Calculated properties

At the DFT-PBEsol level, trigonal Co2Ga3 [P-3m1] shows a density of states within about 0.4 eV of the Fermi level of 0.764 states/eV per atom. According to GAM, Si substituting for Al (site 3 of 3) in Ca2Pd3Al4Ge [P-4m2] (25% Si) has a density of states within about 0.4 eV of the Fermi level of 0.446 states/eV per atom. According to DFT-HSE06, the neutral point defect Va_Sc in tetragonal ScCu2O4 [I41/a] (28 atoms per supercell) has a density of states within about 0.4 eV of the Fermi level of 0.083 states/eV per atom, a spin polarisation near the Fermi level of 84.85 %, a net spin moment of the cell of 1 μB and a largest spin moment on one atom of 0.344 μB. At the r2SCAN+SOC level, Cd substituting for Pd (site 3 of 3) in PtPd5GeSi2 [Amm2] (1 in 20) shows a density of states within about 0.4 eV of the Fermi level of 0.192 states/eV per atom. At the DFT-r2SCAN level, the neutral point defect Va_Ag in trigonal LaAu2AgAl2 [P-3m1] (24 atoms per supercell) shows a density of states within about 0.4 eV of the Fermi level of 0.482 states/eV per atom. At the DFT-r2SCAN level, the point defect Al_Ge (site 6 of 8) in orthorhombic Sn5Ge8Si [Imm2] (substituted fraction x = 1/16) shows a density of states within about 0.4 eV of the Fermi level of 0.122 states/eV per atom. At the DFT (LDA) level, the neutral point defect Va_Al (site 3 of 3) in tetragonal SrAl12 [I4/mmm] (52 atoms per supercell) shows a density of states within about 0.4 eV of the Fermi level of 0.426 states/eV per atom. According to DFT-PBEsol, a neutral In interstitial in BaInTeO6 [P312] (27-atom cell) has a density of states within about 0.4 eV of the Fermi level of 0.000 states/eV per atom. At the rev-vdW-DF2 level, Ti2TaNbTe2 [P4mm] shows a density of states within about 0.4 eV of the Fermi level of 0.751 states/eV per atom and an energy of mixing from TiNbTe and TiTaTe in the P4/nmm structure of -0.287 meV/atom. At the DFT-r2SCAN level, triclinic Ti4Ta3NbC8 [P-1] shows a density of states within about 0.4 eV of the Fermi level of 0.288 states/eV per atom. According to SG4, the point defect Bi_Nb in Heusler NbRu2Al (25% Bi doping) has a density of states within about 0.4 eV of the Fermi level of 0.142 states/eV per atom. At the DFT-PBEsol level, the neutral point defect Va_C (site 3 of 4) in rhombohedral Zr6TiC7 [R-3m] (42 atoms per supercell) shows a density of states within about 0.4 eV of the Fermi level of 0.178 states/eV per atom.